HoHSe (P-6m2) was studied in DFT-r2SCAN (remark: 4f levels left out), where its dE_g/dP equals -1.0 meV/GPa, its computed dE_g/d ln V equals 0.09 eV, its computed dE_g^dir/d ln V equals 0.47 eV and its hydrostatic bulk modulus equals 91.8 GPa.
Y3AlSi3 (Cmcm) was studied in DFT-r2SCAN, where its plasma energy equals 2.92 eV, its root-mean-square Fermi velocity equals 3.88 ×10⁵ m/s, its ρ·λ equals 23.9 ×10⁻¹⁶ Ω m², its lowest Drude plasma frequency equals 2.63 eV, its largest principal value of ω_p equals 3.35 eV and its ρ_0λ along the best axis equals 18.2 ×10⁻¹⁶ Ω m².
BaGeOF4 (Pbcm) was studied in DFT-r2SCAN, where its computed minimum direct band gap equals 5.06 eV.
Within DFT-r2SCAN, Y2Pd2Ag (P4/mbm) is found to have a principal EFG component V_zz at the Ag site of 9.92 ×10²¹ V/m² and a (V_xx − V_yy)/V_zz at the Ag site of 0.00.